Formula; System; Method; Remark; ¹⁷O C_Q [MHz]; η (EFG)
a-InGaZnO4 (cooling rate 270 K/ps); O atom (bonded to 1 In, 1 Ga and 2 Zn at 1.84 to 2.17 Å), non-defective cell, melt-quench realization 2; r²SCAN; "such values missed their lab check; a learned potential made the glass"; -2.36; 0.19